Computed values

formula & case & functional & remark & electronic free energy relative to AbA BaB stacking with 3×10¹³ electrons per cm² [meV per unit cell] \\
\hline
H-type MoS2/WS2 heterobilayer with AbA/CbC stacking (bottom/top) & notation starts at the bottom, capitals mark anions, common in-plane lattice imposed, charge added by symmetric dual gating, carriers thermalized at 300 K, structure kept fixed & DFT (LDA) & not checked against measurements & 28.85 \\
antiparallel bilayer of MoSe2 on WSe2 midway between AbA BaB and AbA CbC stacking & notation starts at the bottom, capitals mark anions, common in-plane lattice imposed, charge added by symmetric dual gating, carriers thermalized at 300 K, structure kept fixed & r2SCAN+rVV10 & not checked against measurements & 23.32 \\